First-principles data

* Cs2TlAsTe3 (P213), (310) surface: r2SCAN+rVV10 (remark: perhaps lowered by a distortion) surface energy per unit area 0.28 J m-2
* trigonal Tl-Pb compound TlPb₂ (P3̄m1, No. 164): r²SCAN ρ 11.06 g/cm³, energy above the convex hull of competing phases 7 meV atom⁻¹, cohesive energy of the solid 2.58 eV per atom, DOS(EF) 0.49 per eV per atom
* hexagonal Sc₄SiB₄S (P6̄m2, No. 187), (202̄3) facet: r²SCAN surface energy per unit area 1.70 J m-2
* tetragonal lithium magnesium zirconium nitride Li₄MgZr₁₅N₂₀ (P4/m, No. 83): r²SCAN E_f -1.76 eV per atom
* trigonal V-Mo compound V₂Mo (P3̄m1, No. 164), (213̄0) facet: r²SCAN surface energy per unit area 3.02 J m-2
* orthorhombic barium copper oxide BaCuO₂ (Cmcm, No. 63): r2SCAN+U with independent particles and r2SCAN+U's gap, at long wavelengths Δn(ω→0) in the IPA 0.813, static refractive index in the independent-particle approximation 2.36
* tetragonal GeSi₃ (P4̄m2, No. 115): r2SCAN+rVV10 ρ 3.16 g/cm³, energy above the convex hull of competing phases 7 meV atom⁻¹, cohesive energy of the solid 4.62 eV per atom
* rhombohedral mercury molybdenum selenide Hg₃Mo₈Se₁₆ (R3m, No. 160): r2SCAN+rVV10 atomic volume 22.3 Å3/atom
* rhombohedral Li₂BaY₂Sc₂Te₆ (R3̄m, No. 166): r2SCAN, for the best-conducting or the mean polarisation (remark: above a zero of ε1 at 1.71 eV that is too damped to count) lowest plasmon excitation energy (polarization-averaged or polarized along the best-conducting direction) 14.38 eV
* rhombohedral CaScTaNbO₃N₃ (R3, No. 146), (022̄1) facet: r²SCAN surface energy per unit area 1.52 J m-2
* rhombohedral Mg₃InAsSe₃ (R3m, No. 160): r²SCAN shear modulus of elasticity 20 GPa, Young's modulus 53 GPa
* ZrNb2O (P4/nmm), spin-orbit: if heavy: r²SCAN logarithmic average phonon frequency ω_log in r2SCAN, including any spin-orbit correction 19.1 meV, clean-limit London penetration depth (r2SCAN, with any spin-orbit correction) 53 nm, ξ0 (clean limit, r2SCAN + any SOC correction) 13 nm, relative spread of the superconducting gap over the Fermi surface (r2SCAN, with any SOC correction) 75 %, λ⟨ω²⟩ (r2SCAN, with any SOC correction) 644 meV²
* tetragonal copper mercury titanium selenide Cu₆HgTi₂Se₈ (P4̄m2, No. 115), temperature: 300, bands: hse06, carriers: electrons, doping: 19: r2SCAN's bands fitted to HSE06's (with spin-orbit coupling) bandgap of the input band structure (HSE06 with SOC) 1.26 eV
* Mn2CoPd (Fm-3m): G0W0 from PBEsol G0W0/PBEsol hot-electron lifetime at 2 eV 4.4 fs, PBEsol+G₀W₀ inelastic mean free path (IMFP) of 2 eV electrons 1.6 nm, PBEsol+G₀W₀ inelastic mean free path (IMFP) of 5 eV electrons 0.9 nm, inelastic lifetime τ of 2 eV holes from PBEsol-based G0W0 2.8 fs, hole IMFP at 2 eV from PBEsol-based G0W0 0.7 nm, majority-to-minority electron IMFP ratio λ↑/λ↓ at 2 eV from G₀W₀ with a PBEsol starting point 12.4
* orthorhombic Y-Tc compound YTc₂ (Pnma, No. 62): r²SCAN shear modulus of elasticity 27 GPa, Young's modulus 76 GPa
* monoclinic magnesium cadmium vanadium oxide MgCd₂V₂O₈ (P2₁/c, No. 14), temperature: 300: Boltzmann equation in r2SCAN mean phonon Γ/ω (r2SCAN, 300 K) 7.0 %, relative coherence contribution to the lattice thermal conductivity at 300 K (r2SCAN) 62 %
* AgBO2 (Cc): HSE06 calculated band-gap energy 2.77 eV
* tetragonal sodium lutetium fluoride NaLuF₄ (P4/nbm, No. 125): r²SCAN E_f -3.94 eV per atom
* rhombohedral cobalt nickel copper silicide CoNi₂CuSi₄ (R3̄m, No. 166): GGA-PBEsol atomic volume 12.2 Å3/atom
* monoclinic copper phosphide CuP₂ (P2₁/c, No. 14): r²SCAN energy above the convex hull of competing phases -23 meV atom⁻¹
* cubic Ca₂Si, (331) facet: r²SCAN surface energy per unit area 0.71 J m-2
* BaPt (Fm-3m): HSE06 high-frequency dielectric constant 13.14, lowest optical phonon frequency ω_opt(Γ) 69 cm⁻¹, ω_max(Γ) with LO–TO splitting 101 cm⁻¹
* orthorhombic thallium gold sulfide TlAu₃S₂ (Ima2, No. 46), temperature: 300: Boltzmann equation in PET-MAD, on a structure that the potential relaxed and DFT didn't directionally averaged lattice contribution to the thermal conductivity at 300 K (MLFF + BTE) 0.45 W/m-K, largest principal value of the lattice thermal conductivity tensor at 300 K (machine learning interatomic potential, phonon BTE) 0.63 W/m-K, κL along the lowest-κ direction at 300 K (MLIP, BTE) 0.32 W/m-K, MLIP-based Boltzmann-transport lattice thermal conductivity anisotropy (highest/lowest direction) at 300 K 1.96, directionally averaged lattice thermal conductivity κL of the isotopically pure crystal at 300 K from the phonon BTE with an ML potential 0.45 W/m-K, average phonon broadening relative to mode frequency at 300 K from the BTE with a machine-learning force field 5.90 %
* Suzuki-type Li6MgBr8 (Fm-3m), (311) surface: r²SCAN surface energy per unit area 0.26 J m-2